First-principles data

BaBi2HfO6 [#155] by PBEsol -> hole mass (harmonic mean over directions) 0.482 m_e
Mg2Zn5STe6 [R3m] by PBE+D3 -> hole mass (harmonic mean over directions) 0.277 m_e
YInSi2O7 [#5], -1% uniaxial strain along [001] by PBE -> hole mass (harmonic mean over directions) 2.422 m_e, energy relative to the unstrained cell 0.540 meV/atom, uniaxial stress, positive in tension -1.212 GPa
CaPb2Zr3O9 [#99], on the lattice of CaPb2Ti3O9 by optB88-vdW -> hole mass (harmonic mean over directions) 0.648 m_e